crystal; space group; system; method; remark; result
Mg3Au2In3; P-62m; -; r²SCAN; -; "EFG V_zz (Au) 11.2 ×10²¹ V/m²; EFG asymmetry (Au) 0.00"
PtSnTe4; P2/m, #10; -; r²SCAN+rVV10; -; "EFG V_zz (Pt) 4.76 ×10²¹ V/m²; EFG asymmetry (Pt) 0.52"
β-La2WO6; P212121; electrons; r²SCAN + spin-orbit coupling; The electrons are so heavy that they may hop rather than move in bands, which the calculation assumes; "maximum PF/τ at room temperature 2.7 ×10¹⁰ W/(m K² s); maximum PF/τ at 600 K 2.2 ×10¹⁰ W/(m K² s)"
FePd3Pt2; P21/m; -; r²SCAN + spin-orbit coupling; -; "m_L(Fe) with the spin axis along [0.47 0 1] 0.076 μ_B; m_L(Fe) with the spin axis along [1 0 −0.40] 0.065 μ_B"
AgZnTe2; I-42d, #122; -; r²SCAN+rVV10; -; "rms vibrational amplitude of silver in the c direction at 298 K 0.180 angstrom; rms displacement of Ag perpendicular to c at 298 K 0.162 angstrom; rms vibrational amplitude of zinc in the c direction at 298 K 0.180 angstrom; rms displacement of Zn perpendicular to c at 298 K 0.162 angstrom; rms vibrational amplitude of tellurium in the c direction at 298 K 0.158 angstrom; rms displacement of Te perpendicular to c at 298 K 0.150 angstrom"
V2GeC; P63/mmc, #194; -; r²SCAN; -; "reflection dip wavelength λ_dip 750 nm; dip reflectance 50 %"
Mn3Cr4CmO12; Im-3; at 600 K; r²SCAN+U; -; "κ_L at 100 nm grain size 2.4 W/m-K; heat-capacity-weighted anharmonic phonon linewidth as a percentage of frequency 4.3"
Na3As; P63/mmc, #194; -; r²SCAN + spin-orbit coupling; The undoped crystal's own electrons and holes change the coefficient by 10 μV/K or more up to 10¹⁸ per cm³ at 600 K and up to 10¹⁹ at 900 K, and the second set's often at heavier doping and lower temperature too. Those values, of which some even have their sign reversed, hang on the gap, and on giving electrons and holes the same relaxation time. r2SCAN usually makes a gap too narrow. HSE06 gives these bands a gap of 0.66 eV; "intrinsic a-axis conductivity normalised by the relaxation time τ at room temperature 1.4e-05 ×10¹⁸ per Ω m s; intrinsic c-axis conductivity per unit relaxation time (σ_c/τ) at room temperature 1.2e-05 ×10¹⁸ per Ω m s"
TiCoNiSn; F-43m, #216; -; r²SCAN + spin-orbit coupling; -; "magneto-crystalline anisotropy energy density K_MCA -0.068 MJ/m³; anisotropy energy E_ani -0.024 meV per magnetic atom"
MgTaNbO6; P21212, #18; -; r²SCAN; -; "one-dimensional r.m.s. amplitude of vibration of magnesium atoms at 0 K 0.051 angstrom; one-dimensional r.m.s. amplitude of vibration of tantalum atoms at 0 K 0.027 angstrom; one-dimensional r.m.s. amplitude of vibration of niobium atoms at 0 K 0.032 angstrom; one-dimensional r.m.s. amplitude of vibration of oxygen atoms at 0 K 0.053 angstrom"
Zr4IrZn; I422, #97; Ir-193 Mossbauer data; r²SCAN; -; "electric quadrupole splitting at the iridium nucleus -0.64 mm/s; EFG V_zz (Ir) -4.13 ×10²¹ V/m²; EFG asymmetry (Ir) 0.00"
MoTe2; P21/m; holes; r²SCAN + spin-orbit coupling; The undoped crystal's own electrons and holes change the coefficient by 10 μV/K or more up to 10²⁰ per cm³ at 300 K, up to 10²¹ at 600 K and up to 10²¹ at 900 K, and the second set's often at heavier doping and lower temperature too. Those values, of which some even have their sign reversed, hang on the overlap, and on giving electrons and holes the same relaxation time. r2SCAN can close a real gap; Seebeck coefficient at room temperature and a carrier concentration of 1e+20 cm⁻³ 4 μV/K
tetragonal NbAs(001)/tetragonal W5Si3(100) junction; -; -; r²SCAN+rVV10; the work of separation and contact potential missed their lab checks; "ideal work of separation 2.49 J m-2; ΔΦ (film relative to the substrate) 0.06 eV"
Na2S2O7; P-1; at 300 K; r²SCAN; -; "100 × τ_4ph⁻¹/τ_total⁻¹ for heat-carrying modes 24; 100 × κ_C/(κ_P + κ_C) 36"
Ba6IrPd2Au; R3; -; r²SCAN; -; "EFG V_zz (Ir) -3.95 ×10²¹ V/m²; EFG asymmetry (Ir) 0.00; modulus of the iridium nuclear quadrupole coupling e²Qq/h 77.9 MHz; highest pure quadrupole resonance frequency of iridium 39.0 MHz; EFG V_zz (Au) -8.03 ×10²¹ V/m²; EFG asymmetry (Au) 0.00"
beta-Cs2I4O11; -; substitutional C on the O site (C_O), 4e site (0.06, 0.75, 0.72), in equilibrium with the decomposition products of the host; r²SCAN with HSE06 band edges; -; "formation energy in the +4 charge state with the Fermi level at the valence band maximum -1.80 eV; formation energy in the +1 charge state with the Fermi level at the valence band maximum 2.42 eV"